First-principles data

antifluorite K2PtCl6 (Fm-3m) / HSE06@PBE / calculated minimum vertical band gap 3.176 eV
orthorhombic TiCoCu2 intermetallic (Pmmm, no. 47), (1 1 0)-oriented surface, 6.5 Å slab / DFT (PBE) / surface energy per unit area 1.63 J m-2